Simulation summary

Within ωB97M-V/SMD//B3LYP-D4 with no outer waters and a literature proton hydration energy, the aqueous half-reaction [WOF4(OH)]⁻ + e⁻ ⇌ [WOF4(OH)]²⁻ (remark: this method missed its lab check; the method's mean absolute error on like measurements is 0.49 V) is found to have a standard electrode potential relative to the standard hydrogen electrode (SHE) of -0.49 V.
the aqueous half-reaction [TeOF2(OH)3]⁻ + 2 H⁺ + 2 e⁻ ⇌ [TeF2(OH)3]⁻ + H2O was studied in PBE0-D3(BJ)/SMD//B3LYP-D4 with 12 explicit outer waters (remark: the method's mean absolute error on like measurements is 0.19 V), where its standard electrode potential relative to the standard hydrogen electrode (SHE) equals 1.14 V.
Within PBE0-D3(BJ)/SMD//B3LYP-D4 with no outer waters and a literature proton hydration energy, the half-cell reaction [Cu(C5H8NO2)(H2O)4]⁺(aq) + e⁻ ⇌ [Cu(C5H8NO2)(H2O)](aq) + 3 H2O in water (ligand, in any protonation state: L-prolinate) (remark: the same calculation in ωB97M-V/SMD missed its lab check; the method's mean absolute error on like measurements is 0.38 V) is found to have a standard electrode potential relative to the standard hydrogen electrode (SHE) of 0.08 V.
Within ωB97M-V/SMD//B3LYP-D4 with 12 explicit outer waters, the aqueous half-reaction [TiF2(H2O)4]²⁺ + e⁻ ⇌ [TiF2(H2O)4]⁺ (remark: the method's mean absolute error on like measurements is 0.19 V) is found to have a standard electrode potential relative to the standard hydrogen electrode (SHE) of 0.62 V.
the one-electron reduction of [WOF2(OH)(H2O)2] to [WF2(OH)2(H2O)2] in water with uptake of one H⁺ was studied in r2SCAN-D4/SMD//B3LYP-D4 with no outer waters (remark: the same calculation in ωB97M-V/SMD missed its lab check; the method's mean absolute error on like measurements is 0.26 V), where its standard electrode potential relative to the standard hydrogen electrode (SHE) equals -1.00 V.
Within ωB97M-V/C-PCM//B3LYP-D4 with no outer waters, the aqueous half-reaction [WOF4(H2O)] + H⁺ + e⁻ ⇌ [WF4(OH)(H2O)] (remark: the same calculation in ωB97M-V/SMD missed its lab check) is found to have a standard electrode potential relative to the standard hydrogen electrode (SHE) of -0.53 V.
the aqueous [Co(C2O4)(H2O)4]⁺/[Co(C2O4)(H2O)4] redox couple (ligand, in any protonation state: oxalate) was studied in r2SCAN-D4/SMD//B3LYP-D4 with no outer waters and a literature proton hydration energy (remark: the same calculation in ωB97M-V/SMD missed its lab check; the method's mean absolute error on like measurements is 0.26 V), where its standard electrode potential relative to the standard hydrogen electrode (SHE) equals 1.04 V.
Within PBE0-D3(BJ)/SMD//B3LYP-D4 with 12 explicit outer waters, the aqueous half-reaction [TiO2Cl(OH)]²⁻ + 2 H2O + H⁺ + e⁻ ⇌ [TiCl(OH)4(H2O)]²⁻ (remark: the method's mean absolute error on like measurements is 0.19 V) is found to have a standard electrode potential relative to the standard hydrogen electrode (SHE) of -0.39 V.
the aqueous half-reaction [Ce(C6H5O7)(H2O)5]⁺ + H2O + e⁻ ⇌ [Ce(C6H5O7)(H2O)6] (ligand, in any protonation state: citrate) was studied in ωB97M-V/SMD//B3LYP-D4 with 12 explicit outer waters (remark: the method's mean absolute error on like measurements is 0.19 V), where its standard electrode potential relative to the standard hydrogen electrode (SHE) equals 1.45 V.
the aqueous [TiOCl2(OH)(H2O)2]⁻,H⁺/[TiCl2(OH)2(H2O)2]⁻ couple (one e⁻) was studied in ωB97M-V/C-PCM//B3LYP-D4 with no outer waters (remark: the same calculation in ωB97M-V/SMD missed its lab check), where its standard electrode potential relative to the standard hydrogen electrode (SHE) equals -0.04 V.
Within PBE0-D3(BJ)/SMD//B3LYP-D4 with no outer waters and a literature proton hydration energy, the aqueous half-reaction [TiF3(OH)(H2O)2] + e⁻ ⇌ [TiF3(OH)(H2O)2]⁻ (remark: the same calculation in ωB97M-V/SMD missed its lab check; the method's mean absolute error on like measurements is 0.38 V) is found to have a standard electrode potential relative to the standard hydrogen electrode (SHE) of -0.87 V.
Within ωB97M-V/SMD//B3LYP-D4 with no outer waters, the aqueous half-reaction [TiOCl4]²⁻ + H2O + H⁺ + e⁻ ⇌ [TiCl4(OH)(H2O)]²⁻ (remark: this method missed its lab check; the method's mean absolute error on like measurements is 0.49 V) is found to have a standard electrode potential relative to the standard hydrogen electrode (SHE) of 0.01 V.